Simulation summary

compound & symmetry & theory & result \\
\hline
AgI8Br & C2 & HSE06 & theoretical min. direct gap 1.69 eV \\
Mg5V3O8 & P2 & r2SCAN+U & mass per unit volume 4.36 g/cm^3; ΔE vs. competing phases 2 meV atom⁻¹ \\